DFT results

DFT-r2SCAN run on Ba2Pd5Ga3 in Ibam, No. 72 finished: volume = 21.2 Å³ per atom
DFT-HSE06 run on YAlS3 in R-3, No. 148 finished: calculated least direct gap = 3.19 eV, calculated band gap with spin-orbit coupling = 2.96 eV